DFT results

Q: What does revTPSS give for interstitial H in CaAgIn4 (Cmcm)?
A: The change in total magnetization of the cell upon insertion of one H atom is 0.00 μ_B.

Q: What does r2SCAN give for a H interstitial defect (H_i) in MnP-type palladium monosilicide?
A: The change in total magnetization of the cell upon insertion of one H atom is 0.00 μ_B.

Q: What does r2SCAN give for a H interstitial defect (H_i) in rhombohedral Mo3C2 (#167)?
A: The change in total magnetization of the cell upon insertion of one H atom is 0.00 μ_B.

Task: estimate the r2SCAN result for a H interstitial defect (H_i) in tetragonal Ni4W (#87).
Answer: change in total magnetization of the cell upon insertion of one H atom 0.00 μ_B